Q: What does r2SCAN+rVV10 give for a free-standing (112) film of 16 cation layers cut from tetragonal (P42/nmc) ZrO2 (indexed on a 3.6 × 3.6 × 5.2 Å cell, bare) (remark: not checked against measurements)?
A: The effective coordination number in cation layer 7 from the surface, averaged over both faces is 6.7 and the effective coordination number in cation layer 8 from the surface, averaged over both faces is 6.6.

Q: What does r2SCAN+rVV10 give for a slab model of the orthorhombic Pca21 Hf0.5Zr0.5O2 (001) surface (free-standing, 8 cation layers) (polar axis c, Hf and Zr in alternate planes, with 1 × (F⁻ added on the positive face and O replaced by F on the negative face) per 26 Å² cell) (remark: not checked against measurements)?
A: The effective coordination number (ECN) in cation layer 7, counting from the positively polarised face is 6.7 and the effective coordination number (ECN) in cation layer 8, counting from the positively polarised face is 5.8.